Simulation summary

Task: estimate the DFT (PBEsol) result for a neutral Si vacancy (site 1 of 3) in SnSiC2 (P3m1) (36-atom cell).
Answer: average nearest-neighbor outward relaxation at the defect site 0.294 Å and maximum host-atom displacement Δr_max 0.415 Å